Computed values

Crystal & Case & Theory & Remark & O K-edge NEXAFS onset shift referenced to the same atom without the defect [eV] & Shift of the intensity-weighted mean energy of the O K-edge absorption vs. the same atom with the defect absent [eV] \\
\hline
glassy InGaZnO$_4$ & O atom (neighbours Ga at 1.93 Å (which has 4 O), Zn at 1.96 Å (3 O), In at 2.13 Å (5 O), In at 2.48 Å (5 O); 2.03 Å from the defect) at an O vacancy (charge +2; the missing O was bonded to 2 In and 1 Zn; nearest metals In at 1.9 Å, In at 2.3 Å, Zn at 2.4 Å, Ga at 3.4 Å and Ga at 3.5 Å) & LAK with a full core hole on r2SCAN geometries & such values missed their lab check; a learned potential made the glass; includes a lasting rearrangement of the glass & 0.10 & -0.26 \\